Calculated properties

1. AgZr2 [I4/mmm]: DFT (r2SCAN) plasma energy 3.9 eV, root mean square Fermi speed 0.48 ×10⁶ m/s, coupling weighted logarithmic mean phonon energy 11 meV, coupling weighted root mean square phonon energy 14 meV, lambda times mean square phonon energy 73 meV², phonon energy below which half of lambda lies 10 meV
2. monoclinic P2W: PBEsol + spin-orbit coupling plasma energy 2.7 eV, root mean square Fermi speed 0.40 ×10⁶ m/s, states of both spins at Fermi level 0.24 per eV per atom, electron phonon coupling lambda 0.32, transport electron phonon coupling 0.33, phonon energy below which half of the transport coupling lies 26 meV
3. Mg2IrAg2 [I4/mmm]: DFT (r2SCAN) plasma energy 6.2 eV, root mean square Fermi speed 0.93 ×10⁶ m/s, states of both spins at Fermi level 0.28 per eV per atom, electron phonon coupling lambda 0.21, transport electron phonon coupling 0.21, phonon energy below which half of the transport coupling lies 11 meV
4. Nd2SnZn5 [Cmcm]: DFT (r2SCAN) plasma energy 3.0 eV, root mean square Fermi speed 0.42 ×10⁶ m/s, states of both spins at Fermi level 0.40 per eV per atom, electron phonon coupling lambda 0.42, transport electron phonon coupling 0.43, phonon energy below which half of the transport coupling lies 11 meV
5. SeTa2 [P4/nmm]: DFT (r2SCAN) plasma energy (a) 3.1 eV, plasma energy (c) 1.7 eV
6. In4NiSr [Cmcm]: DFT (r2SCAN) plasma energy (a) 6.0 eV, plasma energy (b) 4.0 eV, plasma energy (c) 4.7 eV
7. BaIn2SnZn [I4mm]: DFT (r2SCAN) plasma energy (a) 3.8 eV, plasma energy (c) 2.4 eV
8. ScSi [Pnma]: DFT (r2SCAN) plasma energy 3.7 eV, root mean square Fermi speed 0.46 ×10⁶ m/s, coupling weighted logarithmic mean phonon energy 28 meV, coupling weighted root mean square phonon energy 32 meV, lambda times mean square phonon energy 220 meV², phonon energy below which half of lambda lies 27 meV
9. AgBaGe2Mg [I-4m2]: DFT (r2SCAN) plasma energy 4.0 eV, root mean square Fermi speed 0.74 ×10⁶ m/s, states of both spins at Fermi level 0.26 per eV per atom, electron phonon coupling lambda 0.25, transport electron phonon coupling 0.25, phonon energy below which half of the transport coupling lies 13 meV
10. N5Ta4 [I4/m]: DFT (r2SCAN) plasma energy 5.3 eV, root mean square Fermi speed 0.87 ×10⁶ m/s, coupling weighted logarithmic mean phonon energy 9.6 meV, coupling weighted root mean square phonon energy 24 meV, lambda times mean square phonon energy 840 meV², phonon energy below which half of lambda lies 8.9 meV
11. SrRu2As2 [I4/mmm]: DFT (r2SCAN) plasma energy 3.4 eV, root mean square Fermi speed 0.53 ×10⁶ m/s, coupling weighted logarithmic mean phonon energy 12 meV, coupling weighted root mean square phonon energy 16 meV, lambda times mean square phonon energy 93 meV², phonon energy below which half of lambda lies 9.4 meV
12. RhTi2 [I4/mmm]: DFT (r2SCAN) plasma energy (a) 4.3 eV, plasma energy (c) 3.2 eV
13. Gd2B3C2 [Cmmm]: DFT (PBEsol) plasma energy (carriers by spin, each) 2.5 eV, states at Fermi level (carriers by spin, each) 0.16 per eV per atom, electron phonon coupling lambda (carriers by spin, each) 0.44, transport electron phonon coupling (carriers by spin, each) 0.46
14. CrB-type CaSi: DFT (r2SCAN) plasma energy 2.7 eV, root mean square Fermi speed 0.44 ×10⁶ m/s, states of both spins at Fermi level 0.35 per eV per atom, electron phonon coupling lambda 0.24, transport electron phonon coupling 0.25, phonon energy below which half of the transport coupling lies 25 meV
15. LaRu2Si2 [I4/mmm]: DFT (r2SCAN) plasma energy (a) 3.4 eV, plasma energy (c) 5.5 eV
16. CuNdSb2 [P4/nmm]: DFT (r2SCAN) plasma energy 5.0 eV, root mean square Fermi speed 0.85 ×10⁶ m/s, states of both spins at Fermi level 0.32 per eV per atom, electron phonon coupling lambda 0.43, transport electron phonon coupling 0.51, phonon energy below which half of the transport coupling lies 13 meV